| Formula | System | Functional | Remark | Result |
|---|---|---|---|---|
| low-density a-InGaZnO4 model with ρ = 4.75 g·cm⁻³ | In atom (neighbours O at 2.02, 2.04, 2.16, 2.21 and 2.41 Å; nearest metal Ga at 3.11 Å; 4.9 Å from the defect) at an O vacancy (charge +1; the missing O was bonded to 1 In and 3 Zn; nearest metals In at 2.1 Å, Zn at 2.1 Å, Zn at 2.4 Å, Zn at 3.0 Å and Zn at 3.1 Å) | r2SCAN | a learned potential made the glass; it may ionize in a larger cell; this form is never the stable one in HSE06 | site-projected s spin magnetisation (PAW sphere) 0.004 electrons; p-orbital spin population in the atom's PAW sphere 0.003 electrons; net spin of d character in the atom's projector augmented-wave sphere 0.001 electrons |
| amorphous indium gallium zinc oxide with an atomic ratio of In:Ga:Zn = 1:3:6 | Zn atom (neighbours O at 1.97, 2.00, 2.03 and 2.08 Å; nearest metal Ga at 3.02 Å; 4.73 Å from the defect) at an O vacancy (charge +1; the missing O was bonded to 1 Ga and 3 Zn; nearest metals Zn at 1.7 Å, Zn at 1.9 Å, Zn at 2.2 Å, Zn at 2.9 Å and Ga at 2.9 Å) | LAK on r²SCAN geometries | a learned potential made the glass; this form is never the stable one in HSE06 | site-projected s spin magnetisation (PAW sphere) 0.002 electrons; p-orbital spin population in the atom's PAW sphere 0.001 electrons; net spin of d character in the atom's projector augmented-wave sphere 0.001 electrons |
| amorphous indium gallium zinc oxide with an atomic ratio of In:Ga:Zn = 2:3:1 | O atom (neighbours Ga at 1.90 Å (which has 4 O), Zn at 2.03 Å (4 O), Ga at 2.03 Å (5 O), In at 2.19 Å (5 O); 2.37 Å from the defect) at an O vacancy (charge +1; the missing O was bonded to 1 In and 2 Ga; nearest metals Ga at 1.8 Å, In at 2.1 Å, Ga at 2.6 Å, Ga at 3.4 Å and Ga at 3.7 Å) | LAK on r²SCAN geometries | a learned potential made the glass; this form is never the stable one in HSE06 | site-projected s spin magnetisation (PAW sphere) 0.009 electrons; p-orbital spin population in the atom's PAW sphere 0.042 electrons |
| amorphous InZnO_x (In/Zn = 1/2) | O atom (neighbours Zn at 1.97 Å (which has 4 O), Zn at 2.03 Å (5 O), In at 2.18 Å (5 O), In at 2.26 Å (6 O); 2.44 Å from the defect) at interstitial H (charge 0; as H on metal; nearest metals Zn at 1.7 Å, Zn at 1.8 Å, In at 2.3 Å, In at 2.7 Å and Zn at 3.5 Å) | r2SCAN | a learned potential made the glass; this form is never the stable one in HSE06 | site-projected s spin magnetisation (PAW sphere) 0.003 electrons; p-orbital spin population in the atom's PAW sphere 0.069 electrons |